{"formula": "non-crystalline InGaZnO4", "case": "reaction Zn-O + NH3 → Zn-NH2 + H-O of one molecule with one Zn-O bond, at one 1.95 Å bond picked for a low transition state and for a low product, with the attacked Zn bonded to 4 O, and the leaving O to 2 Zn, 1 Ga and 1 In at angles of 90°, 104° and 157° to the bond", "xc": "transition-state theory on r²SCAN+rVV10", "remark": "not checked against measurements; a learned potential made the glass; other bonds change too; may be several orders of magnitude too high; the search is unsure in glasses with a metal; includes the molecule's move from another atom, where it may react more easily; rough, as the saddle's unstable mode wasn't resolved; the attacked bond doesn't fully break; a higher saddle may lie on the way; no tunnelling or back reaction", "log10(k/s⁻¹) at 25 °C, with the molecule already next to the bond": -0.6}
{"formula": "non-crystalline As2Se3", "case": "reaction As-Se + NH3 → As-NH2 + H-Se of one molecule with one As-Se bond, at one 2.42 Å bond picked as typical, with the attacked As bonded to 3 Se, and the leaving Se to 2 As at an angle of 100° to the bond", "xc": "transition-state theory on r²SCAN+rVV10", "remark": "not checked against measurements; a learned potential made the glass; may be several orders of magnitude too high; no tunnelling or back reaction", "log10(k/s⁻¹) at 25 °C, with the molecule already next to the bond": -4.9, "log₁₀ of the pseudo-first-order rate constant per bond in s⁻¹, in equilibrium with gas at 1 bar and 25 °C": -18.2}
{"formula": "inward diffusion of P at the TiN(100) surface", "case": "1.4 P atoms/nm², from its most stable site on the surface to that 2.15 to 4.3 Å deep", "xc": "r²SCAN+rVV10 + harmonic transition-state theory on rescaled rev-vdW-DF2 geometries and vibrations", "remark": "not checked against measurements; the saddle leads to a state with a displaced host atom", "decadic logarithm of the 200 °C rate coefficient in s⁻¹": -92.0, "decadic logarithm of the 300 °C rate coefficient in s⁻¹": -73.9, "decadic logarithm of the 400 °C rate coefficient in s⁻¹": -61.1}
{"formula": "inward hopping of O at the Ru (10-10) facet", "case": "the most weakly bound atom of an adsorbed layer of 10.1 O atoms/nm² (7 per cell), with the others left on the surface, from its most stable site up to 2.15 Å deep to that 2.15 to 4.3 Å deep", "xc": "rev-vdW-DF2 + harmonic transition-state theory", "remark": "not checked against measurements; the saddle leads to a state with another adatom moved", "decadic logarithm of the 200 °C rate coefficient in s⁻¹": -8.3, "decadic logarithm of the 300 °C rate coefficient in s⁻¹": -4.6, "decadic logarithm of the 400 °C rate coefficient in s⁻¹": -1.9}
{"formula": "inward hopping of N at the W (110) facet", "case": "the most weakly bound atom of an adsorbed layer of 10.5 N atoms/nm² (6 per cell), with the others left on the surface, from its most stable site up to 2.15 Å deep to that 2.15 to 4.3 Å deep", "xc": "RPBE + harmonic transition-state theory on rescaled rev-vdW-DF2 geometries and vibrations", "remark": "not checked against measurements", "decadic logarithm of the 200 °C rate coefficient in s⁻¹": -8.2, "decadic logarithm of the 300 °C rate coefficient in s⁻¹": -4.5, "decadic logarithm of the 400 °C rate coefficient in s⁻¹": -1.9}
{"formula": "P penetration into NiSi(111) (Ni/Si termination)", "case": "axes b < a < c, 1.3 P atoms/nm², from its most stable site on the surface to that up to 2.15 Å deep", "xc": "RPBE + harmonic transition-state theory on rescaled rev-vdW-DF2 geometries and vibrations", "remark": "not checked against measurements; the saddle leads to a state with a displaced host atom", "decadic logarithm of the 200 °C rate coefficient in s⁻¹": -22.6, "decadic logarithm of the 300 °C rate coefficient in s⁻¹": -16.5, "decadic logarithm of the 400 °C rate coefficient in s⁻¹": -12.2}
{"formula": "inward hopping of H at the Pd (111) facet", "case": "the most weakly bound atom of an adsorbed layer of 10.1 H atoms/nm² (6 per cell), with the others left on the surface, from its most stable site on the surface to that up to 2.15 Å deep, no tunneling", "xc": "BEEF-vdW + harmonic transition-state theory on rescaled rev-vdW-DF2 geometries and vibrations", "remark": "not checked against measurements", "decadic logarithm of the 200 °C rate coefficient in s⁻¹": 9.2, "decadic logarithm of the 300 °C rate coefficient in s⁻¹": 9.9, "decadic logarithm of the 400 °C rate coefficient in s⁻¹": 10.4}
{"formula": "non-crystalline TiSi2O6", "case": "reaction Ti-O + NH3 → Ti-NH2 + H-O of one molecule with one Ti-O bond, at one 1.82 Å bond picked for a low transition state, with the attacked Ti bonded to 4 O, and the leaving O to 2 Ti at an angle of 131° to the bond", "xc": "transition-state theory on r²SCAN+rVV10", "remark": "not checked against measurements; a learned potential made the glass; other bonds change too; may be several orders of magnitude too high; the search is unsure in glasses with a metal; a higher saddle may lie on the way; no tunnelling or back reaction", "log10(k/s⁻¹) at 25 °C, with the molecule already next to the bond": -1.5, "log₁₀ of the pseudo-first-order rate constant per bond in s⁻¹, in equilibrium with gas at 1 bar and 25 °C": -1.5}
{"formula": "inward diffusion of O at the Si-terminated C49-TiSi2(021) surface", "case": "axes a < c < b, the most weakly bound atom of an adsorbed layer of 4.9 O atoms/nm² (4 per cell), with the others left on the surface, from its most stable site up to 2.37 Å deep to that 2.37 to 4.73 Å deep", "xc": "BEEF-vdW + harmonic transition-state theory on rescaled rev-vdW-DF2 geometries and vibrations", "remark": "not checked against measurements; the real surface would probably be partly covered by its own adatoms", "decadic logarithm of the 200 °C rate coefficient in s⁻¹": -6.7, "decadic logarithm of the 300 °C rate coefficient in s⁻¹": -3.3, "decadic logarithm of the 400 °C rate coefficient in s⁻¹": -0.9}
{"formula": "penetration of atomic sulfur into the silicon-terminated (021) surface of ZrSi2", "case": "axes c < a < b, 1.6 S atoms/nm², from its most stable site on the surface to that up to 2.58 Å deep", "xc": "r²SCAN+rVV10 + harmonic transition-state theory on rescaled rev-vdW-DF2 geometries and vibrations", "remark": "not checked against measurements", "decadic logarithm of the 200 °C rate coefficient in s⁻¹": -40.2, "decadic logarithm of the 300 °C rate coefficient in s⁻¹": -31.0, "decadic logarithm of the 400 °C rate coefficient in s⁻¹": -24.5}
{"formula": "F migration toward the Al-terminated (100) face of NiAl from below", "case": "the most weakly bound atom of an adsorbed layer of 4.5 F atoms/nm² (3 per cell), with the others left on the surface, from its most stable site 2.15 to 4.3 Å deep to that up to 2.15 Å deep", "xc": "RPBE + harmonic transition-state theory on rescaled rev-vdW-DF2 geometries and vibrations", "remark": "not checked against measurements", "decadic logarithm of the 200 °C rate coefficient in s⁻¹": 11.4, "decadic logarithm of the 300 °C rate coefficient in s⁻¹": 11.7, "decadic logarithm of the 400 °C rate coefficient in s⁻¹": 11.8}
{"formula": "non-crystalline SrTiO3", "case": "reaction Sr-O + NH3 → Sr-NH2 + H-O of one molecule with one Sr-O bond, at one 2.61 Å bond picked for a low product, with the attacked Sr bonded to 8 O, and the leaving O to 1 Ti and 3 Sr at angles of 87°, 104° and 159° to the bond", "xc": "transition-state theory on r²SCAN+rVV10", "remark": "not checked against measurements; a learned potential made the glass; other bonds change too; may be several orders of magnitude too high; the search is unsure in glasses with a metal; the attacked bond doesn't fully break; no tunnelling or back reaction", "log10(k/s⁻¹) at 25 °C, with the molecule already next to the bond": 10.9, "log₁₀ of the pseudo-first-order rate constant per bond in s⁻¹, in equilibrium with gas at 1 bar and 25 °C": -2.5}
{"formula": "outward diffusion of N at the Al/Ru-terminated RuAl(110) surface", "case": "the most weakly bound atom of an adsorbed layer of 5.3 N atoms/nm² (4 per cell), with the others left on the surface, from its most stable site up to 2.15 Å deep to that on the surface", "xc": "BEEF-vdW + harmonic transition-state theory on rescaled rev-vdW-DF2 geometries and vibrations", "remark": "not checked against measurements", "decadic logarithm of the 200 °C rate coefficient in s⁻¹": 9.1, "decadic logarithm of the 300 °C rate coefficient in s⁻¹": 9.8, "decadic logarithm of the 400 °C rate coefficient in s⁻¹": 10.3}
{"formula": "amorphous Si28B6P4O75 (BPSG, 3 B : 2 P : 14 Si)", "case": "reaction Si-O + HBr → Si-Br + H-O of one molecule with one Si-O bond, at one 1.62 Å bond picked as typical, with the attacked Si bonded to 4 O, and the leaving O to 2 Si at an angle of 142° to the bond", "xc": "transition-state theory on r²SCAN+rVV10", "remark": "not checked against measurements; the glass is a bond-switching model; may be several orders of magnitude too high; rough, as the saddle's unstable mode wasn't resolved; the attacked bond doesn't fully break; no tunnelling or back reaction", "log10(k/s⁻¹) at 25 °C, with the molecule already next to the bond": -25.0, "log₁₀ of the pseudo-first-order rate constant per bond in s⁻¹, in equilibrium with gas at 1 bar and 25 °C": -25.1}
{"formula": "Si52N56H16 model of Si-rich a-SiN:H with 13% hydrogen content", "case": "reaction Si-Si + HCl → Si-Cl + H-Si of one molecule with one Si-Si bond, at one 2.41 Å bond picked as typical, with the attacked Si bonded to 1 H, 2 N and 1 Si, and the leaving Si to 3 N and 1 Si at angles of 107°, 110° and 111° to the bond", "xc": "transition-state theory on r²SCAN+rVV10", "remark": "not checked against measurements; the glass is a bond-switching model; other bonds change too; may be several orders of magnitude too high; no tunnelling or back reaction", "log10(k/s⁻¹) at 25 °C, with the molecule already next to the bond": 1.8, "log₁₀ of the pseudo-first-order rate constant per bond in s⁻¹, in equilibrium with gas at 1 bar and 25 °C": -33.1}
{"formula": "B penetration into CoAl(110) (Al/Co termination)", "case": "1.5 B atoms/nm², from its most stable site on the surface to that up to 2.15 Å deep", "xc": "r²SCAN+rVV10 + harmonic transition-state theory on rescaled rev-vdW-DF2 geometries and vibrations", "remark": "not checked against measurements; the slab may have a lower magnetic state", "decadic logarithm of the 200 °C rate coefficient in s⁻¹": -7.4, "decadic logarithm of the 300 °C rate coefficient in s⁻¹": -3.9, "decadic logarithm of the 400 °C rate coefficient in s⁻¹": -1.4}